Computed values

- Cs2KLa3TeSe5 (space group Cm): hybrid DFT (HSE06) (remark: doubtful: it includes the strain energy of another functional's geometry) mixing enthalpy with respect to C2/m Cs2KLa3Te6 and C2/m Cs2KLa3Se6 5.526 meV atom⁻¹
- YScLu4Ta2O14 (space group C2/m): DFT (PBEsol) incompressibility 177 GPa